formula; space group; case; method; result
FeRu3; P63/mmc; double counting: fixed, bands: pbesol, kelvin: 600; PBEsol+DMFT at 600 K with a fixed double counting; magnetic-ion contribution to the states at the poorer edge of the DMFT gap (0 if there is no gap or a wide band sets it) 0.00 %
SnCuP; P-3m1, trigonal; -; r²SCAN+rVV10; cell volume per atom 18.6 Å^3/atom
La2SiN2S2; C222_1, orthorhombic; -; r²SCAN+rVV10; cell volume per atom 19.4 Å^3/atom
CoRh2Sb; I4/mmm, tetragonal; -; DFT-r2SCAN; E_f -0.24 eV atom⁻¹
RhAlS3; R3c, rhombohedral; -; r²SCAN+rVV10; E_f -0.92 eV atom⁻¹
Ag2TlIO6; R-3, rhombohedral; -; r²SCAN+rVV10; K0 131 GPa
AlGaAg2S4; I-4, tetragonal; -; DFT-r2SCAN; K0 69 GPa
RhGaFeCuO5; Cmc2_1, orthorhombic; -; r²SCAN+U+rVV10; "mass density 6.85 g/cm3; decomposition energy (negative if stable) 146 meV/atom"